Computed values

Q: What does r2SCAN+rVV10 give for K₂AgCoBr₆ (P2₁/c)?
A: The crystallographic density Dx is 4.36 g/cm^3, the energy above the convex hull of competing phases is 20 meV/atom, the energy of cohesion is 2.96 eV per atom and the DOS at EF is 0.16 per eV per atom.

Q: What does r2SCAN+rVV10 give for K₃BCl₆ (C2/m)?
A: The total magnetic moment per atom is 0.00 μ_B/atom.

Task: estimate the r2SCAN meta-GGA result for Ba2BiIrO6 (R-3).
Answer: computed band gap 0.12 eV

Q: What does r2SCAN+rVV10 give for K₂MgNiF₆ (P4/mmm)?
A: The volume is 12.6 Å3/atom.

Q: What does r2SCAN+U give for Li₂NiMnO₄ (P2/m) (element: Li)?
A: The average binding energy of the Li atoms is 4.03 eV per atom, the average potential vs. Li metal for complete Li removal is 4.03 V, the ΔV/V0 on Li insertion (V0 = volume of the Li-free host) is 7.5 %, the energy above the convex hull of competing phases for the host emptied of all lithium is 162 meV/atom and the voltage averaged over the extraction of all lithium is 4.03 V.

Task: estimate the r2SCAN+rVV10 result for LiMnScSe₃ (P6₃22).
Answer: crystallographic density Dx 4.81 g/cm^3, energy above the convex hull of competing phases 47 meV/atom and energy of cohesion 4.39 eV per atom

Task: estimate the DFT (PBE) result for SrCaSc₂O₅ (Cmcm).
Answer: crystallographic density Dx 4.15 g/cm^3, energy above the convex hull of competing phases 28 meV/atom and energy of cohesion 6.26 eV per atom

Q: What does r2SCAN+rVV10 give for AgCoCl₃ (R32)?
A: The highest magnetic moment on any atom is 2.57 Bohr magnetons, the saturation magnetisation μ_0M_s is 0.00 T and the min(E_non-FM) − EFM is -23 meV per magnetic atom.